{"formula": "ordered AlSe0.5S0.5", "sg": "R3m, rhombohedral", "case": "2D slab, 3 monolayers", "xc": "LDA", "remark": "doubtful", "ionization potential (IP) [eV]": 5.55}
{"formula": "FeMnNi2", "sg": "Pmmm, orthorhombic", "xc": "SevenNet-0 (machine-learned potential)", "remark": "not the ground state; without LO-TO splitting", "highest optical phonon frequency at Γ [1/cm]": 260}